Simulation summary

Mo5Si3 (space group I4/mcm, #140), Si-rich by 0.2 at.% | r2SCAN + transition-state theory with r2SCAN vibrations (remark: this method missed its lab check on diffusion in compounds; a lower path may exist) | Arrhenius activation energy of the basal-plane mass-transport diffusion coefficient of Si (not the tracer coefficient) at 300 °C 5.18 eV | common logarithm of the basal-plane net-transport diffusivity (not the tracer value) of silicon in cm²/s at 100 °C -69.9 | common logarithm of the basal-plane net-transport diffusivity (not the tracer value) of silicon in cm²/s at 300 °C -46.3 | common logarithm of the basal-plane net-transport diffusivity (not the tracer value) of silicon in cm²/s at 400 °C -39.5 | frequency factor D0 for net silicon transport perpendicular to the c axis (not tracer diffusion) 0.2 cm²/s | activation volume for Si diffusion perpendicular to the c axis, net transport rather than tracer 0.67 atomic volumes
TiSi (space group Pnma, #62), Ti-rich by 0.2 at.% | r2SCAN + transition-state theory with r2SCAN vibrations (remark: this method missed its lab check on diffusion in compounds; leaves out a mechanism that could be faster; a lower path may exist; uses lower magnetic states in which it wasn't relaxed) | Ea of the net-transport (non-tracer) diffusivity of Si along a at 300 °C 3.10 eV | log10 of the mass-transport (non-tracer) diffusion coefficient of Si along the a axis in cm²/s at 100 °C -45.0 | log10 of the mass-transport (non-tracer) diffusion coefficient of Si along the a axis in cm²/s at 300 °C -30.2 | log10 of the mass-transport (non-tracer) diffusion coefficient of Si along the a axis in cm²/s at 400 °C -26.2 | pre-exponential factor of the net-transport (not tracer) diffusion coefficient of Si along a 0.001 cm²/s | activation volume for net-transport (non-tracer) diffusion of Si along the a axis 0.73 atomic volumes
ScSi (space group Cmcm, #63), Si-rich by 0.2 at.% | RPBE + transition-state theory with r2SCAN vibrations (remark: the same calculation in r2SCAN missed its lab check on diffusion in compounds; a lower path may exist) | Arrhenius activation energy of the b-axis net-transport diffusion coefficient (not the tracer one) of Si at 300 °C 2.29 eV | log10 D_Si (cm²/s) at 100 °C, ∥ b, net transport, not tracer -36.0 | log10 D_Si (cm²/s) at 300 °C, ∥ b, net transport, not tracer -25.2 | log10 D_Si (cm²/s) at 400 °C, ∥ b, net transport, not tracer -22.2
TiSi2 (space group Fddd, #70), Ti excess of 0.2 at.%, cell axes labeled in order of increasing length | PBEsol + transition-state theory with r2SCAN vibrations (remark: the same calculation in r2SCAN missed its lab check on diffusion in compounds; leaves out a mechanism that could be faster; a lower path may exist) | Ea of the net-transport (non-tracer) diffusivity of Si along a at 300 °C 2.38 eV | log10 of the mass-transport (non-tracer) diffusion coefficient of Si along the a axis in cm²/s at 100 °C -34.0 | log10 of the mass-transport (non-tracer) diffusion coefficient of Si along the a axis in cm²/s at 300 °C -22.8 | log10 of the mass-transport (non-tracer) diffusion coefficient of Si along the a axis in cm²/s at 400 °C -19.7
Ru2Si (space group Pnma), stoichiometric crystal | RPBE + transition-state theory with r2SCAN vibrations (remark: the same calculation in r2SCAN missed its lab check on diffusion in compounds; a lower path may exist) | Ea of the net-transport (non-tracer) diffusivity of Si along a at 300 °C 3.56 eV | log10 of the mass-transport (non-tracer) diffusion coefficient of Si along the a axis in cm²/s at 100 °C -48.2 | log10 of the mass-transport (non-tracer) diffusion coefficient of Si along the a axis in cm²/s at 300 °C -31.6 | log10 of the mass-transport (non-tracer) diffusion coefficient of Si along the a axis in cm²/s at 400 °C -26.9